DFT results

Crystal, Symmetry, Functional, Fermi-level density of states [per eV per atom]
NbMnGa2, P4/mmm, r²SCAN, 0.29
hexagonal Sc2Co3Ru, "P63/mmc, #194", r²SCAN, 0.81
tetragonal Y2RuPt3Ge4, "P-4m2, #115", r²SCAN, 0.34
orthorhombic La5CoAl2, "Pbam, #55", r²SCAN, 0.91